BaCaO20 in I4/mmm by vdW-DF-cx (remark: doubtful: it includes the strain energy of another functional's geometry) -> energy relative to the composition-weighted average of BaO10 and CaO10 in their P4/mmm forms -9.092 meV per atom